optPBE-vdW gives Ca<sub>4</sub>TeSeF<sub>4</sub> (Cmmm) (+3% isotropic strain within the (001) plane) a lowest optical phonon at the zone centre (negative if imaginary) of 46.17 cm⁻¹.

PET-OMAD-S (machine-learned potential) gives Ta<sub>4</sub>Mo (I4/m) a lowest optical phonon at the zone centre (negative if imaginary) of 103.2 cm⁻¹.